First-principles data

crystal	functional	remark	result
Ni₃Sn₄ (001)/Sc₂Te₃ (001)	r2SCAN+rVV10 with HSE06 band edges	this method failed a lab check: a barrier's change between two metals on one substrate	electron barrier 0.197 eV; hole barrier 0.131 eV
Nb₂CS₂/1L InSe junction	r2SCAN+rVV10	-	unrelaxed work of separation 0.257 J/m²; spacing 3.31 Å; work function of the contact 5.88 eV; change of vacuum level on adding the sheet -0.243 eV
Al (100)/Mn₃Ga (001) junction	r2SCAN+rVV10	-	work of separation 3.58 J/m²; shortest distance across 2.53 Å; contact potential 0.0970 eV
NiCl₂ (0001)/InGaO₃ (0001) junction	r2SCAN+rVV10	-	work of separation 0.209 J/m²; shortest distance across 3.27 Å; interface dipole -0.117 eV
PtGe (001)/KLaO₂ (101̄4)	r2SCAN+rVV10 with HSE06 band edges	this method failed a lab check: a barrier's change between two metals on one substrate	electron barrier 2.33 eV; hole barrier 2.80 eV
PbSe (111)/Bi₂Al₄O₉ (010) junction	r2SCAN+rVV10	-	work of separation 0.585 J/m²; shortest distance across 2.48 Å; interface dipole 0.498 eV
Ta (100)/Ba₂ZrS₄ (001) junction	r2SCAN+rVV10	this method failed a lab check: work of separation	work of separation 1.49 J/m²
PbTe (100)/hexagonal CdSe (112̄0) junction	r2SCAN+rVV10	-	work of separation 0.309 J/m²; shortest distance across 2.99 Å; interface dipole -0.430 eV
Cu₂CdSiTe₄ (001) with a cubic GeTe (100) overlayer	r2SCAN+rVV10 with HSE06 band edges	-	valence offset (film less substrate) 0.373 eV; conduction offset (film less substrate) -0.485 eV
Im-3m Na(100) on R-3m CuCrO2(1-102)	r2SCAN+rVV10	this method failed a lab check: work of separation	work of separation 0.722 J/m²
cubic ZnS (110)/ZnSe₂ (110) junction	r2SCAN+rVV10	-	work of separation 0.563 J/m²; shortest distance across 2.28 Å; interface dipole -0.0864 eV
Ga₀.₄₃₇₅Al₀.₅₆₂₅P/GaP, pseudomorphic on GaP(001)	HSE06 + spin-orbit coupling	-	electron barrier from the first layer into the second 0.337 eV; hole barrier from the first layer into the second -0.330 eV; computed first layer's gap 2.21 eV; computed second layer's gap 2.22 eV
TeO₂ (110) with a BaF₂ (111) overlayer	r2SCAN+rVV10 with HSE06 band edges	-	valence offset (film less substrate) -2.90 eV; conduction offset (film less substrate) 1.81 eV
tetragonal HfO₂ (101) with a Cs₂TeCl₆ (111) overlayer	r2SCAN+rVV10 with HSE06 band edges	-	valence offset (film less substrate) 0.925 eV; conduction offset (film less substrate) -2.19 eV
PtSb (101̄1)/PbSe (100) junction	r2SCAN+rVV10	-	shortest distance across 2.51 Å; interface dipole 0.768 eV
SrZrN₂ (101̄4)/PbTe (110) junction	r2SCAN+rVV10	-	work of separation 0.666 J/m²; shortest distance across 2.29 Å; interface dipole -1.54 eV